Compound; Symmetry; Functional; Remark; Result
Y4Ru3Rh; P4/mmm; r2SCAN; -; "Drude plasma energy ħΩ_p 6.15 eV; RMS Fermi velocity 7.28 ×10⁵ m/s; ρ_0λ product 9.75 ×10⁻¹⁶ Ω m²; lowest plasma frequency ω_p 6.11 eV; ħω_p (max) 6.21 eV; resistivity × MFP along the best axis 9.69 ×10⁻¹⁶ Ω m²"
LaNiIrGe2; P4/nmm; r2SCAN; -; "imaginary part of the interband dielectric function at 0.5 eV 45; imaginary part of the interband dielectric function at 0.75 eV 44; imaginary part of the interband dielectric function at 1 eV 26; imaginary part of the interband dielectric function at 1.25 eV 19; imaginary part of the interband dielectric function at 1.5 eV 16; imaginary part of the interband dielectric function at 2 eV 18"
YbNiAl; P-62m; r2SCAN; -; "number of electrons in occupied 3p states per Al atom 2.1; centre of gravity of the occupied Al 3p states with respect to the Fermi energy -2.77 eV"
Y5GeBi4; I4/m; r2SCAN+rVV10; -; "electric field gradient V_zz at Ge 3.43 ×10²¹ V/m²; quadrupole asymmetry parameter for germanium 0.00; absolute value of eQV_zz/h at the germanium nucleus 16.3 MHz; highest-frequency Ge NQR line 2.71 MHz; electric field gradient V_zz at Bi 5.23 ×10²¹ V/m²; quadrupole asymmetry parameter for bismuth 0.07"
Sc4Ni2InSi4; C2/m; r2SCAN; metallic, and in good metals electrons carry most of the heat; "B/G 1.54; v_l 6.74 km s⁻¹; shear wave velocity 3.98 km s⁻¹; average sound velocity 4.41 km s⁻¹; characteristic Debye temperature Θ 516 K; minimal lattice thermal conductivity (k_min) 1.3 W/(m·K)"
Pd2InO4; I4_1/a; r2SCAN; -; "second-order elastic constant C11 283 GPa; second-order elastic constant C12 130 GPa; second-order elastic constant C13 107 GPa; second-order elastic constant C33 241 GPa; second-order elastic constant C44 65.5 GPa; second-order elastic constant C66 69.0 GPa"
TlRhNpS3; P2_1/m; r2SCAN+rVV10; -; volume 24.8 Å³ per atom
Ba2HfSeS3; Immm; r2SCAN+rVV10; -; "modulus of rigidity (G) 30.8 GPa; modulus of elasticity 79.0 GPa; Poisson's ratio σ 0.28; density ρ 5.25 g/cc; bulk modulus (K) 60.8 GPa; Ranganathan–Ostoja-Starzewski anisotropy index 0.71"
C32H34N4O2; P-1; r2SCAN+rVV10; -; average electron effective mass 15.00 mₑ
KTcP; P4/nmm; r2SCAN+rVV10; -; "minimum Tc–P interatomic distance 2.38 angstrom; minimum K–P interatomic distance 3.26 angstrom"
InGaGeF6; P3m1; r2SCAN+rVV10; -; "number of electrons in occupied 4p states per Ga atom 0.6; occupied Ga 4p band center relative to the valence band maximum -5.98 eV; number of electrons in occupied 4s states per Ge atom 1.7; occupied Ge 4s band center relative to the valence band maximum -5.20 eV; number of electrons in occupied 4p states per Ge atom 0.9; occupied Ge 4p band center relative to the valence band maximum -4.82 eV"
Ca2AgAl7; P-4m2; r2SCAN; -; "second-order elastic constant C11 97.8 GPa; second-order elastic constant C12 47.1 GPa; second-order elastic constant C13 36.0 GPa; second-order elastic constant C33 148 GPa; second-order elastic constant C44 43.1 GPa; second-order elastic constant C66 34.1 GPa"